Simulation summary

Q: What does PBE give for Sr2ZrSnO6 (C2/m)?
A: The mean electron mass is 0.50 electron masses.